First-principles data

At the PBEsol level, diffusion of the F interstitial or interstitialcy along the (10-12) twin boundary in WC-type TaN (remark: not checked against measurements) shows a segregation energy from the same defect in bulk TaN (negative if bound) of -3.42 eV.